Calculated properties

the study of a defect (r2SCAN, against HSE06's band edges) run on rhombohedral B9C2N9 (R3m), H(i) defect finished: ΔHf of the defect at EF = E_VBM + Eg/2 in its most favorable growth limit = 3.80 eV
the study of a defect (r2SCAN+rVV10, against HSE06's band edges) run on (As4S5)(S8)3 (P1), P on S's site finished: ΔHf of the defect at EF = E_VBM + Eg/2 in its most favorable growth limit = 1.79 eV
the study of a defect (r2SCAN, against HSE06's band edges) run on Ba3SiTe5 (Pna21), interstitial H finished: ΔHf of the defect at EF = E_VBM + Eg/2 in its most favorable growth limit = 1.08 eV
the study of a defect (r2SCAN, against HSE06's band edges) run on Mg2Sc2O5 (Cmcm), interstitial H finished: ΔHf of the defect at EF = E_VBM + Eg/2 in its most favorable growth limit = 0.77 eV
the study of a defect (r2SCAN+rVV10, against HSE06's band edges, with one trapped carrier's self-interaction removed) run on monoclinic ZnInAl2AsSe4 (C2), N(Se) defect finished: ΔHf of the defect at EF = E_VBM + Eg/2 in its most favorable growth limit = 2.60 eV
the study of a defect (r2SCAN, against HSE06's band edges) run on triclinic BiCuS (P1), H(i) defect finished: ΔHf of the defect at EF = E_VBM + Eg/2 in its most favorable growth limit = 0.98 eV
the study of a defect (r2SCAN, against HSE06's band edges) run on orthorhombic PbZrO3 (Pbam), N(O) defect finished: ΔHf of the defect at EF = E_VBM + Eg/2 in its most favorable growth limit = 2.78 eV
the study of a defect (r2SCAN, against HSE06's band edges) run on β-AgAlO2, Ag(i) defect finished: ΔHf of the defect at EF = E_VBM + Eg/2 in its most favorable growth limit = 1.63 eV, midgap interstitial formation energy E_form relative to the elemental phase = 1.57 eV
the study of a defect (r2SCAN+rVV10, against HSE06's band edges, with one trapped carrier's self-interaction removed) run on orthorhombic ordered Ga0.5Al0.5N (Pna21), C(N) defect finished: ΔHf of the defect at EF = E_VBM + Eg/2 in its most favorable growth limit = 2.44 eV
the study of a defect (r2SCAN+rVV10, against HSE06's band edges) run on NbTeSI2 (P-1), interstitial H finished: ΔHf of the defect at EF = E_VBM + Eg/2 in its most favorable growth limit = 1.70 eV, formation energy of H_i⁺ at the VBM = 1.26 eV
the study of a defect (r2SCAN, against HSE06's band edges) run on Ca4SnSe2S3 (P4/nmm), interstitial H finished: ΔHf of the defect at EF = E_VBM + Eg/2 in its most favorable growth limit = 1.33 eV
the study of a defect (r2SCAN, against HSE06's band edges) run on monoclinic Li2HgAl2S5 (C2), P(S) defect finished: ΔHf of the defect at EF = E_VBM + Eg/2 in its most favorable growth limit = 2.00 eV
the study of a defect (r2SCAN+rVV10, against HSE06's band edges, with one trapped carrier's self-interaction removed) run on trigonal Si2AsPCl2 (P3), S(Cl) defect finished: ΔHf of the defect at EF = E_VBM + Eg/2 in its most favorable growth limit = 1.18 eV
the study of a defect (r2SCAN+rVV10, against HSE06's band edges, with one trapped carrier's self-interaction removed) run on monoclinic SrBi2O4 (C2/m), Pb(Bi) defect finished: ΔHf of the defect at EF = E_VBM + Eg/2 in its most favorable growth limit = 0.36 eV, acceptor PL peak energy = 1.76 eV, classical capture barrier = 1.07 eV
the study of a defect (r2SCAN, against HSE06's band edges) run on trigonal Li3AgAu2Ga6O12 (P-31m), Zn(Ga) defect finished: ΔHf of the defect at EF = E_VBM + Eg/2 in its most favorable growth limit = -0.45 eV
the study of a defect (r2SCAN, against HSE06's band edges, with one trapped carrier's self-interaction removed) run on orthorhombic Sr3SnTe4 (Cmmm), Na(Sr) defect finished: ΔHf of the defect at EF = E_VBM + Eg/2 in its most favorable growth limit = -0.27 eV
the study of a defect (r2SCAN+rVV10, against HSE06's band edges) run on rhombohedral ordered Ga0.5Al0.5Te (R3m), H(i) defect finished: ΔHf of the defect at EF = E_VBM + Eg/2 in its most favorable growth limit = 0.89 eV
the study of a defect (r2SCAN, against HSE06's band edges) run on double perovskite Ca2AlTaO6, Cu(i) defect finished: ΔHf of the defect at EF = E_VBM + Eg/2 in its most favorable growth limit = 4.07 eV, Cu_i formation energy (EF at midgap, elemental Cu reference) = 4.07 eV
the study of a defect (r2SCAN, against HSE06's band edges) run on RbCu3S2 (P-3m1), Ni on Cu's site finished: ΔHf of the defect at EF = E_VBM + Eg/2 in its most favorable growth limit = 0.79 eV
the study of a defect (r2SCAN, against HSE06's band edges, with one trapped carrier's self-interaction removed) run on tetragonal ScZrNbSi3O12 (I41md), H(i) defect finished: ΔHf of the defect at EF = E_VBM + Eg/2 in its most favorable growth limit = 0.02 eV
the study of a defect (r2SCAN+rVV10, against HSE06's band edges) run on B2SeS (R3m), Cd on B's site finished: ΔHf of the defect at EF = E_VBM + Eg/2 in its most favorable growth limit = 2.61 eV
the study of a defect (r2SCAN, against HSE06's band edges) run on MgAlSiN3 (Cc), interstitial Na finished: ΔHf of the defect at EF = E_VBM + Eg/2 in its most favorable growth limit = 3.90 eV, Na_i formation energy (EF at midgap, elemental Na reference) = 3.90 eV
the study of a defect (r2SCAN+rVV10, against HSE06's band edges) run on cubic IrAsTe (P213), H(i) defect finished: ΔHf of the defect at EF = E_VBM + Eg/2 in its most favorable growth limit = 1.38 eV
the study of a defect (r2SCAN, against HSE06's band edges, with one trapped carrier's self-interaction removed) run on orthorhombic YRhO3 (Pnma), Sr(Y) defect finished: ΔHf of the defect at EF = E_VBM + Eg/2 in its most favorable growth limit = 0.21 eV
the study of a defect (r2SCAN+rVV10, against HSE06's band edges) run on trigonal BaAg2SiSe4 (P3121), H(i) defect finished: ΔHf of the defect at EF = E_VBM + Eg/2 in its most favorable growth limit = 0.95 eV
the study of a defect (r2SCAN+rVV10, against HSE06's band edges) run on cubic ordered Mg0.25Zn0.75Po (P-43m), H(i) defect finished: ΔHf of the defect at EF = E_VBM + Eg/2 in its most favorable growth limit = 1.61 eV
the study of a defect (r2SCAN, against HSE06's band edges, with one trapped carrier's self-interaction removed) run on tetragonal NaGaGeO4 (I-4), H(i) defect finished: ΔHf of the defect at EF = E_VBM + Eg/2 in its most favorable growth limit = 0.22 eV
the study of a defect (r2SCAN, against HSE06's band edges) run on triclinic Y2Be2O5 (P-1), H(i) defect finished: ΔHf of the defect at EF = E_VBM + Eg/2 in its most favorable growth limit = 0.41 eV
the study of a defect (r2SCAN, against HSE06's band edges) run on hexagonal Ba3SbBO3 (P63/mmc), H(i) defect finished: ΔHf of the defect at EF = E_VBM + Eg/2 in its most favorable growth limit = 1.32 eV
the study of a defect (r2SCAN+rVV10, against HSE06's band edges) run on monoclinic InSe (C2/m), H(i) defect finished: ΔHf of the defect at EF = E_VBM + Eg/2 in its most favorable growth limit = 1.27 eV
the study of a defect (r2SCAN, against HSE06's band edges, with one trapped carrier's self-interaction removed) run on orthorhombic Cd2PI (Pna21), Na(Cd) defect finished: ΔHf of the defect at EF = E_VBM + Eg/2 in its most favorable growth limit = 1.68 eV
the study of a defect (r2SCAN, against HSE06's band edges) run on monoclinic Li2NbPN4 (Pc), C(N) defect finished: ΔHf of the defect at EF = E_VBM + Eg/2 in its most favorable growth limit = 3.71 eV